Simulation summary

| formula | space group | case | experiment | theory | remark | result |
|---|---|---|---|---|---|---|
| Ir2CeP2 | P4/nmm | - | - | r2SCAN | - | crystal density 11.78 g/cm³; signed distance to the hull of all other phases (positive above) 12 meV/atom; crystal binding energy relative to isolated atoms 6.14 eV atom⁻¹; DOS at the Fermi level 0.52 per eV per atom |
| In3CdLi4 | Im-3m | - | - | G₀W₀@r2SCAN | - | τe at 2 eV (G₀W₀) 9.9 fs; G0W0 electron inelastic scattering length at 2 eV 12.3 nm; G0W0 electron inelastic scattering length at 5 eV 2.8 nm; hot-hole lifetime at 2 eV (G0W0) 7.0 fs; inelastic scattering length of holes at 2 eV in the G0W0 approximation 6.3 nm |
| Zn3Mg2TeS4 | I-4m2 | - | - | r2SCAN | - | largest eigenvalue of κ_lat (r2SCAN, phonon BTE, T = 300 K) 8.87 W m-1 K-1 |
| beta1-ZnNi(100) slab | - | no spin | - | r2SCAN | - | surface energy σ 2.03 J/m^2 |
| beta-MoSi2(0001) slab | - | - | - | r2SCAN | - | surface energy σ 2.12 J/m^2 |
| TlEr3S(111) slab | Pnma | - | - | r2SCAN | - | surface energy σ 1.09 J/m^2 |
| In8SbAs7 | F-43m | - | - | r2SCAN | - | magnetic moment 0.00 μB per atom |
| AuAgK2 | Cmcm | - | - | r2SCAN | - | ρ(300 K) 27.8 micro-ohm cm |
| CsTeSe3 | P21/c | - | - | r2SCAN+rVV10 | - | computed Eg 0.87 eV |
| Ga3In2As3S3 | P31m | - | - | r2SCAN | - | formation energy per atom -0.56 eV atom⁻¹ |
| NaCl-type BaTe | - | - | - | r2SCANh | - | magnetic moment 0.00 μB per atom |
| TlTeI3 | P2_1/c | temperature: 900, bands: hse06, carriers: holes, doping: 19 | - | AMSET without the carriers' screening of phonons (r2SCAN's bands fitted to HSE06's, with spin-orbit coupling) | - | AMSET thermopower at 900 K for 10¹⁹ cm⁻³ hole doping 497 μV/K; AMSET-calculated p-type power factor maximized over carrier concentration at 900 K 1.4 μW/(cm K²); maximum p-type power factor along the best axis at 900 K from AMSET 3.7 μW/(cm K²); p-type power factor anisotropy at 900 K (AMSET, best-axis peak over worst-axis value at the same doping) 37.8; maximum p-type thermoelectric figure of merit at 900 K (assumed κL) 0.12 |
| NaMnCl4 | C2/c | - | - | r2SCAN+rVV10 | - | site magnetic moment (max.) 3.61 μ_B; spontaneous magnetization 0.00 T; energy gain of the FM state over the most stable alternative spin configuration -15 meV per magnetic atom |
| Rb2GeTeO6 | R3 | - | - | a model fitted to full electron-phonon transport (PBEsol, on bands fitted to HSE06's, with spin-orbit coupling) | - | optimal orientation-averaged p-type S²σ from a model fitted to full e-ph matrix elements 4.1 μW/(cm K²) |
| Rh3Er2Si | R-3m | - | - | PBEsol | 4f moments left out | magnetic moment 0.00 μB per atom |
| Cu2BaGe | R-3m | - | - | r2SCAN | - | volume per atom 22.0 A^3/atom |
| Ni5Se8 | F-43m | - | - | r2SCAN+rVV10, with independent particles | - | film extinction coefficient at 193 nm 1.19; film refractive index at 193 nm 1.74 |
| Ga4CoSr | Pmma | - | - | r2SCAN | - | crystal density 6.39 g/cm³; signed distance to the hull of all other phases (positive above) 59 meV/atom; crystal binding energy relative to isolated atoms 3.33 eV atom⁻¹; DOS at the Fermi level 0.33 per eV per atom |
| Ga2Zn3CdAg2Se8 | P1 | - | - | r2SCAN | - | crystal density 5.48 g/cm³; signed distance to the hull of all other phases (positive above) 9 meV/atom; crystal binding energy relative to isolated atoms 3.00 eV atom⁻¹ |
| murdochite-type Ni6MnO8 | Fm-3m | gap: own, wavelength: 589, thickness: 200 | - | r2SCAN+U | - | computed absorption onset relative to the band gap 0.39 eV; computed Kane energy EP of the lowest direct interband transition 0.57 eV; refractive index at 589 nm 2.51; refractive-index anisotropy at 589 nm 0.017 |
| Cd2PbO4 | Imma | - | - | HSE06 | - | magnetic moment 0.00 μB per atom |
| Sb4Te3Se3 | Pmc21 | - | Sb2Se1.5Te1.5 (alloy): optical gap 0.09 eV (optical properties) | HSE06+D3 | - | computed Eg 0.93 eV |
| Tl3F5 | Pnma | - | - | r2SCAN0 | - | computed Eg 4.82 eV |
| AlZnSbTe | R3m | - | - | strained cells' levels (r2SCAN, without spin-orbit coupling) | - | conduction-band deformation potential 4.4 eV |
| Cd3Se2S | Cmc2_1 | - | - | r2SCAN+rVV10 | - | volume per atom 27.2 A^3/atom |
| KGaSb4 | Pnma | - | - | r2SCAN | - | largest eigenvalue of κ_lat (r2SCAN, phonon BTE, T = 300 K) 2.95 W m-1 K-1 |
| YCu2Ge2 | I4/mmm | - | - | r2SCAN, quasi-harmonic to first order | - | direction-averaged linear expansion coefficient αL(300 K) computed with the r2SCAN functional 13.6 10⁻⁶/K; r²SCAN mean coefficient of linear thermal expansion (CLTE) between 300 and 1000 K 14.1 10⁻⁶/K; Grüneisen γ (300 K, r²SCAN) 1.87; r2SCAN thermal pressure coefficient at 300 K 4.41 MPa/K |
| BaZn2(AsO4)2 | P21/c | - | - | r2SCAN | - | magnetic moment 0.00 μB per atom |
| ZnMg2O3 | Immm | - | - | r2SCAN | - | crystal density 4.75 g/cm³; signed distance to the hull of all other phases (positive above) 30 meV/atom; crystal binding energy relative to isolated atoms 4.73 eV atom⁻¹ |
| In2Mg2Te5 | P-3m1 | - | - | r2SCAN+rVV10 | - | κph,a (300 K, r2SCAN BTE) 2.20 W m-1 K-1; lattice thermal cond. κ_latt ∥ b (T = 300 K, r2SCAN, Boltzmann eq.) 2.20 W m-1 K-1; c-axis phonon thermal conductivity κph at T = 300 K (Boltzmann transport equation, r²SCAN meta-GGA) 0.62 W m-1 K-1; r2SCAN BTE mean free path Λ50 at 50% thermal conductivity accumulation at 300 K 20.0 nm; κL (avg., isotopically pure, 300 K, r2SCAN-BTE) 1.68 W m-1 K-1; τ_4ph⁻¹/τ_tot⁻¹ for heat-carrying modes (r2SCAN-BTE, T = 300 K) 15.7 % |
| BiSc(PO4)2 | I-4m2 | (310) surface | - | r2SCAN | - | surface energy σ 0.65 J/m^2 |
| PtAg2 | P-3m1 | - | - | Ziman's formula (on r2SCAN's electron-phonon coupling, with PBEsol's spin-orbit correction) | - | d ln ρe-ph/dT at T = 300 K (r2SCAN, SOC-corrected where applicable) 0.348 % per K |